Computed values

## Ni2(dobdc) (C₈H₂Ni₂O₆)
r²SCAN+rVV10 shifted to the HSE06 gap results
photon energy at which the direct absorption coefficient reaches 1 μm⁻¹: 2.89 eV
computed offset of the absorption onset above the band gap: 0.01 eV
photon energy at which the direct absorption coefficient reaches 10 μm⁻¹: 2.97 eV
absorption coefficient at 589 nm from direct transitions: 0.00 per μm
ideal PCE at 0.5 μm absorber thickness (direct transitions only): 4.2 %